Simulation summary

Task: estimate the r²SCAN+rVV10 result for monoclinic Cs$_3$RhBr$_6$ [C2/m, no. 12].
Answer: electron density of states mass 2.0 m_e, effective density of conduction states at 300 K 7.2e+19 per cm³, distance to the next conduction band 0.04 eV, hole mass 9.6 m_e, hole density of states mass 14 m_e and effective density of valence states at 300 K 1.3e+21 per cm³

Task: estimate the r²SCAN+rVV10 result for monoclinic C$_{18}$H$_{20}$O$_8$P$_2$Pb [C2, no. 5].
Answer: electron density of states mass 5.6 m_e, effective density of conduction states at 300 K 3.3e+20 per cm³, distance to the next conduction band 0.01 eV, hole mass 3.2 m_e, hole density of states mass 5.0 m_e and effective density of valence states at 300 K 2.8e+20 per cm³

Q: What does r2SCAN meta-GGA give for rhombohedral Y$_9$Al$_5$S$_{21}$ [R3, no. 146]?
A: The electron density of states mass is 2.5 m_e, the effective density of conduction states at 300 K is 1e+20 per cm³, the distance to the next conduction band is 0.02 eV, the hole mass is 1.3 m_e, the hole density of states mass is 1.8 m_e and the effective density of valence states at 300 K is 6.1e+19 per cm³.

Q: What does r²SCAN+rVV10 give for monoclinic C$_{16}$H$_{14}$F$_3$N$_5$O [P2$_1$, no. 4]?
A: The electron density of states mass is 22 m_e, the effective density of conduction states at 300 K is 2.5e+21 per cm³, the distance to the next conduction band is 0.00 eV, the hole mass is 32 m_e, the hole density of states mass is 12 m_e and the effective density of valence states at 300 K is 1.1e+21 per cm³.